Calculated properties

bare iridium (111) substrate, band of the bend of CH bonded to two C and Pt (mixed with the bend of CH bonded to two C and Ir; C-C stretch of CH bonded to two C and Pt; the 2nd highest in wavenumber of 4 such; one mode per cell) at the reacting site after the step Pt(MeCp)Me3 → Pt(MeCp)Me2* + Me*, cell area 1.0 nm² by r²SCAN+rVV10 (remark: not checked against measurements; other bonds also changed, which the equation doesn't show; the product may have lower forms) => infrared intensity per cell for polarization perpendicular to the surface 0.0 km/mol
α-quartz SiO2 (P3221, no. 154), vacancy–Mg complex (V(O)–Mg(Si)), net spin moment: 0 μB for charge 0, 1 μB for charge -1, metastable defect configuration for charge -1 by HISS (remark: other motions may carry the capture; one vibration describes it poorly; from an extrapolated curve; such barriers missed their lab check, and real ones can be far lower) => hole capture barrier from Marcus theory (initial charge state -1) 0.46 eV
monoclinic HfO2, Sc–C complex (Sc(Hf)–C(O)), charge 0, spin 1/2, on the O site with 3 Hf at a mean 2.08 Å, about C1 symmetry, nucleus: Hf with 6 O at 2.01 to 2.29 Å and 1 C at 2.49 Å, 2.49 Å from the atom with the most spin by PBEsol on HSE06 geometries (remark: the isotropic part lacks core polarization) => Hf-177 isotropic HFCC 80.8 MHz, axial part (A∥ − A_iso)/2 of the ¹⁷⁷Hf hyperfine tensor 6.90 MHz
decomposition of NH2* to NH* + H* on Ru/Si-terminated RuSi(110) in the CsCl structure type, preloaded with 14.4 Si/nm², surface cell area 0.97 nm² by r²SCAN+rVV10//rev-vdW-DF2 (remark: the same calculation in rev-vdW-DF2 missed its lab check on clean surfaces' barriers; the surface itself rearranges) => reaction barrier measured from the adsorbed reactant 0.48 eV, reverse activation energy relative to the separately adsorbed products 0.86 eV
β-Si3N4(0001) with 6.0 NH2/nm² and 6.0 NH/nm², band of the Si-N stretch of NH2 bonded to Si (3 modes per cell) at the reacting site before the step N-H* + Si(nPr)(OMe)3 → N-Si(nPr)(OMe)2* + MeOH, cell area 1.5 nm² by r²SCAN+rVV10 => average interatomic distance in the bonds that stretch 1.728 Å, Cartesian interatomic force constant along the bond 20.2 eV/Å²
hafnium zirconium oxide (HfZrO4) (Pc, no. 7), Sr–La complex (Sr(Hf)–La(Zr)), polar orthorhombic phase, Hf and Zr in alternate (001) planes, charge 0, spin 1/2, about C1 symmetry, nucleus: Zr with 7 O at 2.11 to 2.19 Å, 2.14 Å from the atom with the most spin by PBEsol on HSE06 geometries (remark: the defect's images may have set the spin's place; the isotropic part is numerically unsure by about 3 MHz; the isotropic part lacks core polarization) => ⁹¹Zr isotropic hyperfine coupling constant 7.60 MHz
gaseous InMe(PH3), name: methyl(phosphine)indium by binary-encounter-Bethe (BEB) theory on Hartree-Fock orbitals with an ωB97M-V threshold (remark: this method missed its lab check) => maximum total EI cross section 12.8 Å²
the aqueous cleavage of the Hf-O bond of Hf(OH)3-OHf(OH)3 (a cluster model of HfO2) by HF, 4 further explicit waters, etchant at 1 mol/L, a path on which the metal first binds the new group by r²SCAN-D4/SMD//B3LYP-D4 (remark: this method missed its lab check; the metal has fewer neighbors than in many solids, so may react far more easily than its film; the metal may hold too few waters; ωB97M-V's barriers on metals are below measured ones; forms with a further bridge, which can be much lower, were left out) => effective activation Gibbs energy at 25 °C (maximum rise above the lowest preceding minimum, reactants included) 48.1 kJ/mol, log10 k (Eyring, per bond, k in s⁻¹, 25 °C, 1 M etchant) 4.4
adsorbate-free GaSb(110), neutral Te atom on Sb's site, 1.58 nm² surface cell by RPBE//r²SCAN+rVV10 (remark: r2SCAN+rVV10 missed its lab check; may include the trapping of the dopant's carrier) => surface segregation energy referenced to layer 6, negative if favored -0.47 eV, E(layer 2) − E(layer 6) -0.12 eV, 6th-to-3rd-layer segregation energy, negative when segregation is favoured 0.07 eV, ΔE_seg (L6 → L4), <0 favourable 0.08 eV
hydrogen-covered silicon (001)-2×1 surface containing rebonded SB steps, reaction Ge2H6(g) + H* → GeH3* + GeH4(g) (exchange with a surface group; the molecule's Ge atom gives one of its own H atoms to the leaving group, and takes the surface's) at a surface Si atom that is rebonded to a step, 4.73 nm² surface cell by transition-state theory on r²SCAN+rVV10 (remark: not checked against measurements) => log10 of the reaction rate per free site in s⁻¹ from the gas at 1 Torr and 400 °C -5.7, log10 of the reaction rate per free site in s⁻¹ from the gas at 1 Torr and 600 °C -3.6, log10 of the reaction rate per free site in s⁻¹ from the gas at 1 Torr and 800 °C -2.2, log10 of the reaction rate per free site in s⁻¹ from the gas at 1 Torr and 1000 °C -1.2, log₁₀ of the first-order rate constant for reaction from the adsorbed state, in s⁻¹, at 400 °C 2.3, log₁₀ of the first-order rate constant for reaction from the adsorbed state, in s⁻¹, at 600 °C 4.8
tetragonal GeO2, vanadium incorporated on the Ge sublattice, overall spin moment 1 μB when the defect charge is 0, 2 μB when it is -1 by HISS (remark: such barriers missed their lab check, and real ones can be far lower) => classical electron-capture energy barrier from the crossing of the configuration-coordinate curves, initial charge 0 0.36 eV, Marcus barrier for electron capture in charge state 0 0.36 eV, classical barrier for hole capture at charge state -1 (configuration-coordinate diagram) 0.93 eV, hole capture barrier from Marcus theory (initial charge state -1) 0.89 eV
amorphous ternary oxide containing gallium and zinc in a mole ratio of 1 to 1, O atom (bonded to 1 Ga and 2 Zn; 3.34 Å from the defect) at an O vacancy (charge +2; the missing O was bonded to 4 Zn; nearest metals Zn at 2.3 Å, Zn at 2.5 Å, Zn at 2.7 Å, Zn at 2.7 Å and Ga at 3.3 Å) by r2SCAN meta-GGA (remark: such values missed their lab check; a learned potential made the glass) => ¹⁷O quadrupole coupling C_Q (eQV_zz/h) 5.53 MHz, asymmetry ηQ of the quadrupole coupling tensor 0.82
HfSiO4 (I41/amd), N on O's site next to Ti on Hf's site, charge +1, atom: N with 1 O at 1.51 Å, 1 Si at 1.77 Å, 1 Ti at 2.16 Å and 1 Hf at 2.30 Å, part of the defect by PBEsol ΔSCF on r²SCAN geometries (remark: such values missed their lab check) => N 1s XPS chemical shift vs. N on the O site (q = -1) 4.36 eV
Si2CN4 (Aea2, no. 41), Pd incorporated on the C sublattice by HSE06 hybrid DFT => ZPL position for electron capture by a center of charge 0 2.94 eV, Franck–Condon shift for electron capture at charge 0 0.99 eV, PL peak position for radiative electron capture by the 0 charge state 1.95 eV, 300 K emission peak width (FWHM) for capture of a CBM electron by the 0 charge state 0.68 eV
atom of manganese replacing aluminum at the coincidence interface joining the (111) face of Al3Sc to the (0001) face of titanium, areal solute density 1/0.87 nm⁻², commensurate 1:4 surface cells, θ = 0°, ε(Ti) = -1.6%, -1.6% by DFT (PBEsol) (remark: the same calculation in r2SCAN missed its lab check; an idealized interface, with no sites tried inside the Ti; the conductor would break within itself first) => Rice-Wang strengthening energy per solute atom (positive = strengthening, negative = embrittling), solute remaining on the Al3Sc surface 0.15 eV
adsorbate-free W(100), one impact of a neutral 25 eV He atom, normal incidence, impact parameter 0.55 Å to a topmost W and 1.49 Å to a second W 1.5 Å below the top, T = 0 K by r²SCAN molecular dynamics (remark: not checked against measurements; one trajectory, not a mean) => substrate broken-bond count (final state) 0.00